KSc2Cl6 [P-31m], on the lattice of KSc2Br6 by DFT-LDA → D(E) averaged from about 0.2 eV below to about 0.2 eV above E$_F$ 1.320 states/eV per atom
VBaO$_3$ [Pm$\bar{3}$m] by DFT-LDA → D(E) averaged from about 0.2 eV below to about 0.2 eV above E$_F$ 0.345 states/eV per atom, spin polarisation in the vicinity of the Fermi level 7.10 %
Bi$_{3}$AlO [#221] by HSE03 → D(E) averaged from about 0.2 eV below to about 0.2 eV above E$_F$ 0.601 states/eV per atom
PtCs$_4$O$_4$ [C2/m], +3% (001) biaxial strain by BLYP → D(E) averaged from about 0.2 eV below to about 0.2 eV above E$_F$ 1.418 states/eV per atom
NiSi [P4/mmm] by r2SCAN meta-GGA → D(E) averaged from about 0.2 eV below to about 0.2 eV above E$_F$ 0.372 states/eV per atom, average Fermi velocity 4.885 10⁵ m/s, Voigt–Reuss–Hill shear modulus 28.27 GPa, E$_{Hill}$ 81.02 GPa, C$_{11}$ 287.6 GPa, C$_{12}$ 140.3 GPa; vs lab value: NiSi (Pnma): Young's modulus 132 GPa (average for polycrystalline thin film)
InTi$_3$ [Cmcm] by HSE06 hybrid DFT (remark: doubtful: the average over energy may be far from the value at the Fermi level itself, and can even change the other way) → D(E) averaged from about 0.2 eV below to about 0.2 eV above E$_F$ 0.558 states/eV per atom
Ag$_8$Au [I4/mmm], +1.5% (001) biaxial strain, out-of-plane dimension fixed by r2SCAN meta-GGA → D(E) averaged from about 0.2 eV below to about 0.2 eV above E$_F$ 0.264 states/eV per atom, energy difference ΔE with respect to the unstrained lattice 5.092 meV/atom, mean in-plane stress σ$_∥$ (positive = tensile) 3.085 GPa
Ti3Se4Te2 [C2/m] by r²SCAN+D3(BJ) → D(E) averaged from about 0.2 eV below to about 0.2 eV above E$_F$ 0.308 states/eV per atom
SnTiS$_2$Se$_2$ [Cm] by rVV10 → D(E) averaged from about 0.2 eV below to about 0.2 eV above E$_F$ 0.238 states/eV per atom, Voigt–Reuss–Hill shear modulus 15.74 GPa, E$_{Hill}$ 40.71 GPa, ν (Hill average) 0.294
CoVGe$_2$ [P4/nmm], +0.5% (001) biaxial strain by r²SCAN+SOC → D(E) averaged from about 0.2 eV below to about 0.2 eV above E$_F$ 0.701 states/eV per atom
Pb$_2$Ru$_2$LaSr [P4mm], in the unit cell of SrLaRu$_2$Ge$_2$ by HSE06 hybrid DFT → D(E) averaged from about 0.2 eV below to about 0.2 eV above E$_F$ 0.658 states/eV per atom
Mg3La3Pt2Pd [P-62m], +1% biaxial strain in the (0001) plane, other dimensions held by SCAN → D(E) averaged from about 0.2 eV below to about 0.2 eV above E$_F$ 0.748 states/eV per atom